Calculated properties

formula & space group & system & theory & defect's donor level, below the conduction-band bottom [eV] & defect's deepest level, from the nearer band edge [eV] \\
\hline
tetragonal ordered Cd$_{0.5}$Zn$_{0.5}$S & P$\bar{4}$m2 & Tl-for-Cd substitution (TlCd) & r²SCAN, against HSE06's band edges & 0.94 & 0.94 \\